Simulation summary

[DFT-PBEsol] Tl3SeF (space group P21/m), (010) surface, 4.2 Å film: ionization potential = 4.3 eV
[AM05] Y₂OBr₂, two-dimensional structure: ionization potential = 4.1 eV